First-principles data

the Σ33 (441)[1-10] symmetric tilt grain boundary in fcc Ag | DFT (PBEsol) (remark: the same calculation in r2SCAN missed its lab check; a lower structure may exist; may depend on the cell's size) | interfacial energy of the grain boundary 0.573 J m-2
a-In–Ga–Zn–O with cation ratio In:Ga:Zn = 2:1:2, O atom (bonded to 3 In and 1 Zn; 3.00 Å from the defect) at an O vacancy (charge +2; the missing O was bonded to 2 In, 1 Ga and 1 Zn; nearest metals Zn at 2.0 Å, Ga at 2.4 Å, In at 2.4 Å, In at 2.4 Å and Zn at 3.2 Å) | LAK on r²SCAN geometries (remark: such values missed their lab check; a learned potential made the glass; includes a lasting rearrangement of the glass) | ¹⁷O quadrupole coupling C_Q (eQV_zz/h) 2.65 MHz
isolated neutral Sc–Hf diatomic system, lowest potential curve found, separated-atom asymptote set to zero | scalar-relativistic LDA (remark: not checked against measurements; lacks spin-orbit coupling, which matters here) | interatomic potential at 1 Å 130.4 eV | interatomic potential at 1.1 Å 81.56 eV | interatomic potential at 1.2 Å 51.35 eV | interatomic potential at 1.3 Å 31.80 eV | interatomic potential at 1.4 Å 19.10 eV | interatomic potential at 1.5 Å 10.76 eV
L21 Rh2CuSn, monocrystalline, zero surface specularity, mean over crystallographic orientations | r²SCAN with spin–orbit coupling + a Boltzmann size-effect model (remark: not checked against measurements; its bulk resistivity comes from a calculation that missed its lab check) | resistivity of a 5 nm wide square wire at 295 K 31.9 μΩ cm | resistivity of a 10 nm wide square wire at 295 K 18.7 μΩ cm | resistivity of a 20 nm wide square wire at 295 K 11.9 μΩ cm | resistivity of a 50 nm wide square wire at 295 K 7.58 μΩ cm
the reaction CH2CHCC* → CHCHCC* + H* on Al/Ir-terminated IrAl(110) | harmonic transition-state theory on RPBE//rev-vdW-DF2 | lg(k_fwd/s⁻¹) at 200 °C 9.9 | lg(k_fwd/s⁻¹) at 300 °C 10.5 | lg(k_fwd/s⁻¹) at 400 °C 11.0 | log10 of the site-normalized backward rate constant in s⁻¹ at unit coverages, 300 °C 6.0
amorphous indium-gallium oxide (2:1 In:Ga), In atom (with a share of the trapped electrons; neighbours O at 2.14, 2.19, 2.31 and 2.36 Å; nearest metal In at 2.84 Å; 1.7 Å from the defect) at an O vacancy (charge 0; the missing O was bonded to 2 In and 1 Ga; nearest metals In at 1.7 Å, In at 1.7 Å, Ga at 2.6 Å, Ga at 3.1 Å and Ga at 3.3 Å) | LAK ΔSCF on r²SCAN geometries (remark: not checked against measurements; a learned potential made the glass; it may ionize in a larger cell) | In 3d BE shift vs. mean In BE of the defect-free film -0.80 eV
non-crystalline MoO3 bearing 4.1 surface OH per nm² as a stand-in for the native oxide of Mo metal in comparison with non-crystalline SiO2 bearing 4.1 surface OH per nm², initial uptake of MoOCl4 with no inhibitor, precursor pressure of 10 Pa | transition-state theory on optB88-vdW//r²SCAN+rVV10 (no better than guessing on published processes) (remark: r2SCAN+rVV10 missed its lab check on sticking probabilities; first steps on ideal surfaces, not a film's selectivity; one patch of a glass that a learned potential made; the limits are for a further step that takes 1 s or no time; the slab has a lower form; this approach missed its lab check on selectivity; uptake on oxidised Mo is rough) | lower bound on log10 of the oxidized Mo:SiO2 uptake-rate ratio at 250 °C -7.5 | lower bound on log10 of the oxidized Mo:SiO2 uptake-rate ratio at 400 °C -8.7 | lower bound on log10 of the oxidized Mo:SiO2 uptake-rate ratio at 550 °C -9.4 | upper limit of lg(R_Mo,ox/R_SiO2) at T = 250 °C -1.9 | upper limit of lg(R_Mo,ox/R_SiO2) at T = 400 °C -1.4 | upper limit of lg(R_Mo,ox/R_SiO2) at T = 550 °C -1.0
cubic rocksalt (B1) Al0.83Sc0.17N with 4.17% lutetium substitution on the cation sublattice, 0 GPa, Al38Sc8Lu2N48 quasirandom supercell, single configuration | HSE06 on r²SCAN+rVV10 geometries (remark: the same calculation in r2SCAN+rVV10 missed its lab check) | energy relative to the wurtzite phase 226.7 meV per formula unit
the aqueous cleavage of the Ge-Sn bond of GeF3-SnH3 (a cluster model of GeSn) by HF, 3 further explicit waters, etchant at 1 mol/L, associative path | ωB97M-V/SMD//B3LYP-D4 (remark: this method missed its lab check; no saddle was found, so a constrained structure stands in for it) | electronic energy of the first transition state (Ge-O bond formation) relative to the separated reactants -14.3 kJ mol⁻¹
electron-attachment-induced fragmentation of gaseous Ga(OSiH3) into SiH3O⁻ and a neutral gallium atom | ωB97M-V//ωB97X-D3(BJ) (remark: not checked against measurements) | reaction threshold energy from thermochemistry at 0 K 1.82 eV
monoclinic ZrO2 in P2_1/c, No. 14, aluminum-on-zirconium substitution, charge 0, spin 1/2, about C1 symmetry, nucleus: Zr with 7 O at 2.05 to 2.32 Å, 2.32 Å from the atom with the most spin | DD-PBE0 on HSE06 geometries (remark: a lower, rearranged state exists; the isotropic part lacks core polarization) | ⁹¹Zr anisotropic hyperfine coupling constant b (A∥ = a + 2b) 0.53 MHz
RuAl in Pm-3m, No. 221, (112)[11-1] shear loading, all other σij = 0 | RPBE (remark: past the first instability in r2SCAN) | Cauchy shear stress at 21% shear strain 17.3 GPa | Cauchy shear stress at 24.5% shear strain 18.1 GPa | Cauchy shear stress at 26.1% shear strain 18.2 GPa | Cauchy shear stress at 28% shear strain 18.1 GPa | Cauchy shear stress at 31.5% shear strain 17.2 GPa